First-principles data

Crystal, Symmetry, Functional, net magnetic moment μ [μB/atom]
Bi2Ge3Te6, R3m, r²SCAN+D4, 0.0